When Cr₅CoGa₃ (P4/nmm) is calculated with r2SCAN, the largest atom-resolved magnetic moment is 2.89 Bohr magnetons, the volume magnetization μ0M is 0.00 T and the spin polarization ratio at the Fermi energy (absolute value) is 0.00 %. When V₂GaSn (Cmmm) is calculated with r2SCAN, the crystal density is 6.39 g cm⁻³, the energy relative to competing phases is 109 meV per atom, the cohesive energy Ec is 3.97 eV/atom and the DOS at EF is 0.37 per eV per atom. We ran r2SCAN+D4 on Li₂Bi₄Se₇ (R3̄m) and found that its E_f is -0.62 eV/atom. We ran r2SCAN on KNaBa₂Sr₅Si₁₆ (P1) (spin polarisation off) and found that its volume is 27.0 Å3/atom.